{"compound": "V3MoAl", "space_group": "P-1", "method": "DFT-r2SCAN", "Bader partial charge averaged over V sites [e]": 0.28, "Bader partial charge averaged over Mo sites [e]": -0.73, "Bader partial charge averaged over Al sites [e]": -0.10}
{"compound": "Ag2PdCl5", "space_group": "Cmcm", "method": "r2SCAN+rVV10", "Bader partial charge averaged over Ag sites [e]": 0.66, "Bader partial charge averaged over Pd sites [e]": 0.89, "Bader partial charge averaged over Cl sites [e]": -0.44}
{"compound": "Ba5Bi2O10", "space_group": "Cc", "method": "DFT-r2SCAN", "Bader partial charge averaged over Ba sites [e]": 1.58, "Bader partial charge averaged over Bi sites [e]": 2.48, "Bader partial charge averaged over O sites [e]": -1.28}
{"compound": "NaPt3B", "space_group": "P6/mmm", "method": "DFT-r2SCAN", "Bader partial charge averaged over Na sites [e]": 0.82, "Bader partial charge averaged over Pt sites [e]": -0.44, "Bader partial charge averaged over B sites [e]": 0.48}
{"compound": "Ba3AgPdO6", "space_group": "R-3c", "method": "DFT-r2SCAN", "Bader partial charge averaged over Ag sites [e]": 0.73, "Bader partial charge averaged over Ba sites [e]": 1.56, "Bader partial charge averaged over Pd sites [e]": 1.43, "Bader partial charge averaged over O sites [e]": -1.14}
{"compound": "HfRh2", "space_group": "Pnma", "method": "DFT-r2SCAN", "Bader partial charge averaged over Hf sites [e]": 1.73, "Bader partial charge averaged over Rh sites [e]": -0.87}
{"compound": "Rb2PuO2Br4", "space_group": "C2/m", "method": "r2SCAN+U", "Bader partial charge averaged over Rb sites [e]": 0.87, "Bader partial charge averaged over Pu sites [e]": 2.51, "Bader partial charge averaged over O sites [e]": -0.76, "Bader partial charge averaged over Br sites [e]": -0.68}
{"compound": "Nb3CrMn8", "space_group": "Cm", "method": "DFT-r2SCAN", "Bader partial charge averaged over Nb sites [e]": 0.65, "Bader partial charge averaged over Cr sites [e]": 0.40, "Bader partial charge averaged over Mn sites [e]": -0.29}